First-principles data

* Zr2Sn3S5Se5 (P3m1), P substituting for S (site 3 of 5), 1 in 15: rVV10 substitutional energy 2.46 eV
* tetragonal lanthanum palladium gold germanide La2PdAu3Ge4 (P-4m2), gallium atom occupying a germanium lattice site (Ga_Ge) (site 2 of 3), substituted fraction x = 1/16: HSE06 (remark: doubtful) substitutional energy -0.51 eV